First-principles data

Within HISS, Ti2Co3Si [P6_3/mmc] is found to have a density of states within about 0.4 eV of the Fermi level of 0.523 states/eV per atom.

Within GGA-PBEsol, a neutral Co vacancy defect (14-fold site) in Ti2Co4Al3 [P-3m1] (36-site supercell) is found to have a density of states within about 0.4 eV of the Fermi level of 0.573 states/eV per atom, a net spin moment of the cell of 0.000 μB and a largest spin moment on one atom of 0.000 μB.

A neutral B vacancy defect in Zr2MoB6 [P6/mmm] (27-site supercell) was studied in HSE, where its density of states within about 0.4 eV of the Fermi level equals 0.235 states/eV per atom.

Within GGA-PBEsol, Ag substituting for Ni (site 5 of 5) in Co2Pd7Ni5 [P3m1] (6.67% Ag) is found to have a density of states within about 0.4 eV of the Fermi level of 1.398 states/eV per atom, a spin polarisation near the Fermi level of -59.46 %, a net spin moment of the cell of 27.5 μB and a largest spin moment on one atom of 2.016 μB.

AgIn2 [Fm-3m] was studied in HISS (remark: doubtful), where its density of states within about 0.4 eV of the Fermi level equals 0.306 states/eV per atom.

Within HSE12s, a neutral Ti vacancy in TiMoAl6 [P4/mmm] (32-atom cell) is found to have a density of states within about 0.4 eV of the Fermi level of 0.253 states/eV per atom.

Within HSE, Ni substituting for Co in CoPt3 [Pm-3m] (1 in 8) is found to have a density of states within about 0.4 eV of the Fermi level of 0.544 states/eV per atom, a spin polarisation near the Fermi level of -4.28 % and a largest spin moment on one atom of 2.463 μB.

HfPtAl [P-62c] was studied in HSEsol, where its density of states within about 0.4 eV of the Fermi level equals 0.296 states/eV per atom.

A neutral Pt vacancy defect (next to 4 Ga and 8 Pt) in TaPt6Ga [P4/mmm] (32-site supercell) was studied in rMS-RPBEl, where its density of states within about 0.4 eV of the Fermi level equals 0.338 states/eV per atom.

Hf substituting for Zr (site 1 of 2) in Zr3W3C5 [Cm] (dopant: Hf, 11.1%) was studied in GGA-PBEsol, where its density of states within about 0.4 eV of the Fermi level equals 0.361 states/eV per atom.

Within GGA-PBEsol, Cr substituting for vanadium in Ti2VO6 [C222] (site fraction 1/4) is found to have a density of states within about 0.4 eV of the Fermi level of 0.317 states/eV per atom, a spin polarisation near the Fermi level of 62.48 %, a net spin moment of the cell of 4.998 μB and a largest spin moment on one atom of 1.505 μB.

A neutral Mg vacancy defect in Mg3PtPd2Zn3 [P-62m] (27-site supercell) was studied in HSE, where its density of states within about 0.4 eV of the Fermi level equals 0.289 states/eV per atom.

HfRh4Ga3 [P4/mmm] was studied in GGA-PBEsol, where its density of states within about 0.4 eV of the Fermi level equals 0.359 states/eV per atom.

TaTi4WRu6 [Imm2] was studied in r²SCAN, where its density of states within about 0.4 eV of the Fermi level equals 0.777 states/eV per atom and its energy of mixing from Ta5WRu6 and Ti5WRu6 in the Immm structure equals 26.58 meV/atom.

Nb7Ir6 [R-3m] was studied in GGA-PBEsol, where its density of states within about 0.4 eV of the Fermi level equals 0.851 states/eV per atom, its shear modulus (Hill average) equals 128.2 GPa, its Young's modulus (Hill average) equals 332.1 GPa, its elastic constant C11 equals 477.5 GPa, its elastic constant C12 equals 167.1 GPa and its elastic constant C13 equals 168.5 GPa.

Na substituting for Zr (14-fold site) in Zr3Pt5 [P4/mmm] (site fraction 1/12) was studied in HSE, where its density of states within about 0.4 eV of the Fermi level equals 0.400 states/eV per atom.

Within GGA-PBEsol, CrB-type ScSi is found to have a density of states within about 0.4 eV of the Fermi level of 0.524 states/eV per atom.

CeMnFeGe2 [I-4m2] was studied in GGA-PBEsol (remark: doubtful), where its density of states within about 0.4 eV of the Fermi level equals 2.055 states/eV per atom and its spin polarisation near the Fermi level equals 5.13 %.

A neutral Te self-interstitial in Sc8As3Te3Se [R-3m] (30-site supercell) was studied in HSE, where its density of states within about 0.4 eV of the Fermi level equals 0.379 states/eV per atom.

Zn substituting for As in B1 UAs (site fraction 1/16) was studied in GGA-PBEsol, where its density of states within about 0.4 eV of the Fermi level equals 2.909 states/eV per atom, its spin polarisation near the Fermi level equals 69.17 % and its largest spin moment on one atom equals 1.879 μB.

Within r2SCAN+SOC, Hf substituting for Ta in Ti2TaSb [P4_2/mmc] (site fraction 1/8) is found to have a density of states within about 0.4 eV of the Fermi level of 1.209 states/eV per atom.

Within r²SCAN, Li substituting for Ni in Ru2PtNiAl4 [P4/mmm] (site fraction 1/4) is found to have a density of states within about 0.4 eV of the Fermi level of 0.268 states/eV per atom.

Within HISS, Ru substituting for Nb (site 2 of 2) in NbSe2 [P6_3/mmc] (site fraction 1/16) is found to have a density of states within about 0.4 eV of the Fermi level of 0.407 states/eV per atom.

Within DFT-LDA, Cl substituting for B in HfFe5B2 [Immm] (dopant: Cl, 25%) is found to have a density of states within about 0.4 eV of the Fermi level of 0.947 states/eV per atom, a spin polarisation near the Fermi level of -35.48 %, a net spin moment of the cell of 18.15 μB and a largest spin moment on one atom of 2.113 μB.